Calculated properties

## W(110) (clean surface), reaction CH3O3S* + H2O → MeSO3H + OH* at a full inhibitor layer of methanesulfonic acid (bound by MeSO3H → CH3SO3* + ½ H2; 6.1 per nm²), in-plane cell area 1.48 nm²
r²SCAN+rVV10 results
remark: this method missed its lab check on layers' densities and losses; a higher saddle may lie on the way; a lower path may exist; the top comes before the co-reactant splits
apparent activation energy relative to the separated reactants: 0.58 eV

## bare Cu(111), reaction CoCp2 → C10H9Co* + H* (by C-H scission; CoCp2 = bis(cyclopentadienyl)cobalt) at a full inhibitor layer of aniline (bound by aniline → C6H6N* + ½ H2; 5.4 per nm²), less one molecule per cell,, 1.48 nm² cell
rev-vdW-DF2//r²SCAN+rVV10 results
remark: not checked against measurements; a higher saddle may lie on the way; an unconfirmed saddle
apparent activation energy relative to the separated reactants: 3.05 eV
activation energy from the adsorbed state: 3.81 eV
change in transition-state energy on inhibition, inhibited minus uninhibited, most favourable site on each surface: 3.05 eV

## amorphous SiO2 with 4.1 OH per nm², reaction O-[C5H13O2Si]* + Ru(EtCp)2 → O-Ru(EtCp)* + [C5H13O2Si]EtCp (Ru(EtCp)2 = bis(ethylcyclopentadienyl)ruthenium) at a full inhibitor layer of trimethoxy(propyl)silane (bound by Si(nPr)(OMe)3 + H* → SiC5H13O2* + CH4O; 2.8 per nm²), less one molecule per cell,, 1.45 nm² cell
optB88-vdW//r²SCAN+rVV10 results
remark: not checked against measurements; from a constrained structure, not a true saddle; one patch of a glass that a learned potential made; the slab has a lower form
apparent activation energy relative to the separated reactants: 3.97 eV
activation energy from the adsorbed state: 5.08 eV

## OH- and NH-terminated β-Si₃N₄(0001) (6.0 OH/nm², 6.0 NH/nm²), reaction O-[C4H12NSi]* + HfCl4 → O-HfCl3* + [C4H12NSi]Cl at a full inhibitor layer of bis(dimethylamino)dimethylsilane (bound by SiMe2(NMe2)2 + H* → SiC4H12N* + C2H7N; 2.0 per nm²), in-plane cell area 1.50 nm²
r²SCAN+rVV10 results
remark: not checked against measurements; the slab has a lower form
apparent activation energy relative to the separated reactants: 1.56 eV
activation energy from the adsorbed state: 2.39 eV
ΔE_rxn (separated reactants → adsorbed products): 0.05 eV
energy of the separated products relative to the separated reactants: 0.33 eV

## hydrogenated amorphous SiCN with 39 atomic percent hydrogen (simulated as Si₃₆N₂₂C₂₈H₅₄), reaction Si-N + H2 → Si-H + H-N of one molecule with one Si-N bond, average of 3 typical bonds
PBE0-D3(BJ) on r²SCAN+rVV10 geometries results
remark: barely checked against measurements; the glass is a bond-switching model; probably about 0.2 eV too low, to judge by coupled cluster on molecules; at some sites a higher saddle may lie on the way
transition state energy ETS (referenced to the free gas and pristine glass): 2.29 eV
E_act with respect to the molecule's most favorable state next to the bond: 2.38 eV

## Ru(0001) (clean surface), reaction Ti(NMe2)4 → C8H23N4Ti* + H* (by C-H scission; Ti(NMe2)4 = tetrakis(dimethylamido)titanium) at a full inhibitor layer of acetic acid (bound by AcOH → C2H3O2* + ½ H2; 7.6 per nm²), in-plane cell area 1.57 nm²
rev-vdW-DF2//r²SCAN+rVV10 results
remark: not checked against measurements; from a constrained structure, not a true saddle; the inhibitors move aside, over an unknown barrier
apparent activation energy relative to the separated reactants: 3.83 eV
activation energy from the adsorbed state: 4.30 eV
change in transition-state energy on inhibition, inhibited minus uninhibited, most favourable site on each surface: 6.47 eV

## amorphous HfO2 with 6.7 OH per nm², reaction O-H* + HfCp(NMe2)3 → O-Hf(C5H5)(NMe2)2* + HNMe2 (HfCp(NMe2)3 = (cyclopentadienyl)tris(dimethylamido)hafnium) at a full inhibitor layer of pivalic acid (bound by tBuCOOH + OH* → C5H9O2* + H2O; 3.3 per nm²), 1.19 nm² cell
optB88-vdW//r²SCAN+rVV10 results
remark: not checked against measurements; a surface atom is drawn up, over an unknown barrier; an unconfirmed saddle; one patch of a glass that a learned potential made
apparent activation energy relative to the separated reactants: 1.65 eV
activation energy from the adsorbed state: 2.58 eV
change in transition-state energy on inhibition, inhibited minus uninhibited, most favourable site on each surface: 3.38 eV

## bare Mo(110), reaction GaMe3 → GaMe2* + Me* (GaMe3 = trimethylgallium) at a full inhibitor layer of (dimethylamino)trimethylsilane (bound by SiMe3(NMe2) → SiC5H14N* + ½ H2; 2.0 per nm²), 1.54 nm² cell
r²SCAN+rVV10 results
remark: not checked against measurements; the inhibitors move aside, over an unknown barrier; the top may be a constrained point on the way into the layer
apparent activation energy relative to the separated reactants: -0.45 eV

## otherwise H-terminated Si(001)-(2×1) with rebonded SB steps, reaction Si3H8(g) → Si2H5* + SiH3* (dissociative adsorption) at the two atoms of the upper terrace's last dimer (bare Si and bare Si), in-plane supercell area 4.73 nm²
HSE06-D3(BJ)//r²SCAN+rVV10 with a CCSD(T) cluster correction results
remark: r2SCAN+rVV10 missed its lab check on barriers
TS energy vs. separated reactants: 0.25 eV
backward reaction barrier: 2.93 eV

## hydrogenated amorphous silicon carbide (SiC:H) with 42% H (modelled as Si40C44H60), reaction Si-Si + NH3 → Si-NH2 + H-Si of one molecule with one Si-Si bond, at one 2.31 Å bond picked as typical, with the attacked Si bonded to 1 H, 2 C and 1 Si, and the leaving Si to 2 C and 2 Si at angles of 103°, 113° and 114° to the bond
r²SCAN+rVV10 results
remark: barely checked against measurements; the glass is a bond-switching model; other bonds change too; probably about 0.2 eV too low, to judge by coupled cluster on molecules
transition state energy ETS (referenced to the free gas and pristine glass): 2.90 eV
E_act with respect to the molecule's most favorable state next to the bond: 2.99 eV

## amorphous MgSiO3, reaction Si-O + H2O → Si-OH + H-O of one molecule with one Si-O bond, mean over 3 typical bonds
r²SCAN on r²SCAN+rVV10 geometries results
remark: barely checked against measurements; a learned potential made the glass; probably about 0.2 eV too low, to judge by coupled cluster on molecules; the search is unsure in glasses with a metal; at some sites the attacked bond doesn't fully break
transition state energy ETS (referenced to the free gas and pristine glass): 1.50 eV

## bare TiN(100) surface, reaction [C2H5O]* + Mo(NtBu)2(NMe2)2 → NMe2* + [C2H5O]Mo(NtBu)2(NMe2) (Mo(NtBu)2(NMe2)2 = bis(tert-butylimido)bis(dimethylamido)molybdenum) at a full inhibitor layer of ethanol (bound by EtOH → C2H5O* + ½ H2; 6.7 per nm²), less one molecule per cell,, in-plane cell area 1.78 nm²
r²SCAN+rVV10 results
remark: not checked against measurements; from a constrained structure, not a true saddle
apparent activation energy relative to the separated reactants: 1.89 eV
activation energy from the adsorbed state: 2.60 eV